{"formula": "Fe2CoPtB2", "sg": "Fmm2", "xc": "LDA", "remark": "doubtful", "density of states within about 0.2 eV of the Fermi energy [states/eV per atom]": 1.036, "spin polarisation of the electronic states near the Fermi level [%]": -40.58}